Calculated properties

In3P2As [C2]
functional: r2SCAN
volume: 26.6 Å³ per atom

monoclinic Zr$_{2}$CoSi$_{2}$ [C2/m, no. 12]
functional: PBEsol
volume: 15.6 Å³ per atom